| Compound | Symmetry | Case | Functional | Calculated band gap [eV] |
|---|---|---|---|---|
| rhombohedral TiF (titanium fluoride) | No. 166 | two-dimensional crystal, 4-layer stack | HISS | 0.00 |
| LiSnAs | R-3m | (10-11) surface, 7.2 Å film | r²SCAN | 0.51 |
| PdCuAl2 | Fm-3m | (110) surface, 6.4 Å film | r²SCAN | 0.00 |
| rhombohedral Cl2OSU | No. 160 | - | HISS+SOC | 3.47 |
| WMoAl2 | P4mm | (110) surface, 4.6 Å film | HSE | 0.00 |
| rhombohedral PSc2Te2 | No. 166 | - | vdW-DF-C09 | 0.00 |
| intermetallic Au3SnBi3 | - | (10-11)-oriented slab, thickness: approx. 14 Å, indexing: ordered cell, substitution: As for outermost Bi | GGA-PBEsol | 0.00 |
| orthorhombic W2B3 (tungsten boride) | No. 44 | (100) slab, film thickness 6.1 Å | r²SCAN | 0.00 |
| monoclinic AlAs2In2Sb(010) | No. 8 | film thickness 8.6 Å | HSE12 | 1.85 |
| Ta2Ru3Al | P4/mmm | (101) surface, 8.8 Å film | AM05 | 0.00 |
| Hg3Se2Te | Cc | (010) surface, 6.7 Å film | HSE | 1.43 |
| Rb2NaMnF6 | - | (100) film, about 12 Å thick, with H for the outermost F | HSE12 | 0.16 |
| tetragonal intermetallic RhCo2(100) | No. 129 | film thickness 10.3 Å | HSE | 0.00 |
| monoclinic BiS3Sb | No. 12 | two-dimensional crystal, 2-layer stack | HSE06+D3 | 1.79 |
| monoclinic intermetallic La4Ni3PtSn2 | No. 8 | - | vdW-DF-cx | 0.00 |
| V3Ru | Cmcm | (001) surface, 10.4 Å film | HSE03 | 0.00 |